r2SCAN+rVV10 predicts that monolayer SnS in the SnS-type structure (at -2% strain along the armchair axis with the other axis held, uniform polarization reversal at fixed lattice, s is the path length over all atoms) (remark: not checked against measurements) has a polar displacement of the metals along the armchair axis at s = 0.13 Å of 0.30 Å, a polar displacement of the metals along the armchair axis at s = 0.25 Å of 0.21 Å, a polar displacement of the metals along the armchair axis at s = 0.41 Å of 0.09 Å, a polar displacement of the metals along the armchair axis at s = 0.54 Å of 0.02 Å and a polar displacement of the metals along the armchair axis at s = 0.63 Å of 0.00 Å.